Simulation summary

1. monoclinic HfO₂ (space group P2₁/c), Si_Hf-Nᵢ associate, 0 charge state, S = 1/2, symmetry close to C1: HSE06 (remark: this charge is never the stable one) net spin on all the Hf atoms 0.02 electrons, net spin on all the N atoms 0.72 electrons, net spin on all the O atoms 0.26 electrons, net spin on all the Si atoms 0.00 electrons